GaP, carriers: holes | PBEsol, with HSE06's band energies | μ_h (best axis, full matrix elements): 260 cm² V⁻¹ s⁻¹ | hole weighted mobility μ_w (mobility × DOS mass^(3/2)): 210 cm² V⁻¹ s⁻¹ | hole transport relaxation time τ_h: 73 fs | abs(S) at n_h = 10¹⁸ cm⁻³ (same model): 430 μV K⁻¹ | acoustic-phonon contribution to the hole resistivity, to the nearest 5%: 30 % | density of states effective mass m*_d of holes from HSE06 bands: 0.87 m_e